Computed values

[r2SCAN on r2SCAN+rVV10 geometries] Ir(111)-(2×2) with 0.25 ML of O in fcc sites, surface Ir atom (bonded to 9 Ir, and to 2 C of the adsorbate; 1.0 Å below the adsorbate-free surface's top heavy atom) beside intact adsorbed C2H4, adsorption density 0.98 nm⁻²: Bader effective charge of iridium in the ground state = 0.07 e, Ir Bader charge (core-hole state, incl. hole charge) = -0.09 e